Calculated properties

Crystal  Symmetry  Case  Functional  Remark  Result  experiment
hexagonal VZrS4  P-6m2  substitutional P on the S site (next to 3 Zr), +1% biaxial strain in the (0001) plane, 1/16 doping  LDA  doubtful: it includes the strain energy of another functional's geometry  energy of substitution 2.6 eV  -
L10 FeNi  P4/mmm  (110) surface, thickness t = 5.2 Å  PBEsol  -  work function Φ 4.8 eV  -
InGaSe2  P63mc  Sn substituting for Ga, under -1.5% of biaxial strain in the (0001) plane, 1 in 8  LDA  doubtful: it includes the strain energy of another functional's geometry  energy of substitution 1.3 eV  -
tetragonal Al6Co5Ru  P4/mmm  substitutional Mn on the Co site (site 1 of 3), site fraction 1/10  PBE  -  cell length a 4.102 Å; unit-cell parameter c 8.620 Å; mean dopant–neighbour distance over the 8 closest atoms 2.534 Å; relative change in mean atomic volume 1.042 %  -
orthorhombic Al2GaP2N  Imm2  -  PET-OMAD-S (machine-learned potential)  -  average volume per atom 17 Å³ per atom  -
rock-salt TaC  Fm-3m  (110) surface, 6.3 Å film  PBEsol  -  work function Φ 4.3 eV  TaC (Fm-3m): work function = 3.7 eV (in vacuum, approximate)
rhombohedral GeSb2STe3  R3m  substitutional Bi on the Ge site, site fraction 1/4  r²SCAN+rVV10  -  energy of substitution 0.2 eV  -
Ba2S3  I41md  (110) surface, 4.2 Å film  r2SCAN  -  E_vac − E_CBM 2.2 eV  -